DFT results

With r²SCAN, we obtain for orthorhombic ScZr$_{2}$Ru (Immm) a L* (CIELAB colour) of 79, an a* of -2, a b* of 2 and a chroma (C*$_{ab}$) of 3.
With r²SCAN, we obtain for monoclinic InGa$_{3}$Bi (C2/m) an In 5s projected DOS at the Fermi level (states/eV per In atom) of 0.084, an In 5p projected DOS at the Fermi level (states/eV per In atom) of 0.31, a Ga 4s projected DOS at the Fermi level (states/eV per Ga atom) of 0.065, a Ga 4p projected DOS at the Fermi level (states/eV per Ga atom) of 0.27, a Bi 6s projected DOS at the Fermi level (states/eV per Bi atom) of 0.038 and a Bi 6p projected DOS at the Fermi level (states/eV per Bi atom) of 0.37.
Calculations on ZrGeF6 (Fm-3m) with r²SCAN yield a mean Zr Bader volume of 9.9 Å³, a mean Ge Bader volume of 14.5 Å³ and a mean F Bader volume of 17.3 Å³.
With r²SCAN, we obtain for orthorhombic ScTaPt$_{2}$ (Amm2) a Ta–Pt nearest-neighbor distance of 2.67 angstrom and a Sc–Pt nearest-neighbor distance of 2.72 angstrom.
With r²SCAN, we obtain for YV6Ge6 (Immm) an Y 4d projected DOS at the Fermi level (states/eV per Y atom) of 0.10, a V 3d projected DOS at the Fermi level (states/eV per V atom) of 0.58, a Ge 4s projected DOS at the Fermi level (states/eV per Ge atom) of 0.007 and a Ge 4p projected DOS at the Fermi level (states/eV per Ge atom) of 0.073.
Calculations on rhombohedral Ag$_{2}$CdGeCl$_{6}$ (R3) with r²SCAN+rVV10 yield an effective mass of electrons in the (001) plane of 1.1 m0 and an electron effective mass along the c axis of 0.69 m0.
Calculations on orthorhombic Y$_{5}$GaBi$_{2}$ (Pbam) with r²SCAN+rVV10 yield an Y–Ga nearest-neighbor distance of 2.82 angstrom and an Y–Bi nearest-neighbor distance of 3.18 angstrom.
With r²SCAN, we obtain for monoclinic La$_{2}$NiGe$_{2}$ (C2/m) an unscreened plasma energy of the conduction electrons of 1.52 eV, an unscreened plasma energy (minimum over polarisation directions) of 1.07 eV, a lowest plasmon energy of 13.66 eV, a solar energy absorption of an opaque layer of 52 %, a VLT (10 nm film) of 30 % and a spectral width of the hyperbolic regime of 0.00 eV.